Calculations on a surface O atom (bonded to H and Si, and to B of the adsorbate; donating an H bond to O; level with the adsorbate-free surface's top heavy atom) beside intact adsorbed BCl3 on hydroxylated α-quartz SiO2(0001) (9.7 geminal OH/nm²) (at a coverage of 0.70/nm²) with r2SCAN on r2SCAN+rVV10 geometries yield a ground-state q_Bader(O) of -1.55 e and a net Bader charge of the core-ionized oxygen atom, core-hole charge included of -0.94 e. Calculations on O hopping between interstitial positions in trinickel aluminide (Ni3Al) [#221] (O surrounded by 1 Al and 3 Ni at the rate-determining saddle point for three-dimensional diffusion) with DFT-r2SCAN (remark: run without spin, though r2SCAN would give the crystal moments) yield a q_Bader(O) of -1.25 e and a volume of the O atom's Bader basin of 8.6 Å3. Calculations on a surface O atom (bonded to Al, and to P of the adsorbate; accepting an H bond from O; 0.3 Å above the adsorbate-free surface's top heavy atom) beside reacted PCl3 (split into Cl2P (on O) and HCl (with H from the slab, with no bond to the surface)) on hydroxyl-covered (0001) face of alpha-Al2O3 bearing 15.3 bridged OH groups per square nanometre (at a coverage of 0.73/nm²) with r2SCAN on r2SCAN+rVV10 geometries (remark: other products may be lower) yield a ground-state q_Bader(O) of -1.55 e and a net Bader charge of the core-ionized oxygen atom, core-hole charge included of -0.92 e. Calculations on a surface O atom (bonded to 2 Hf, and to C of the adsorbate; level with the adsorbate-free surface's top heavy atom) beside intact adsorbed acetylacetone (enol) on clean (-111) face of HfO2 in the monoclinic phase (at a coverage of 0.76/nm²) with r2SCAN on r2SCAN+rVV10 geometries (remark: at best metastable, as a reacted form is lower) yield a ground-state q_Bader(O) of -1.27 e and a net Bader charge of the core-ionized oxygen atom, core-hole charge included of -0.75 e.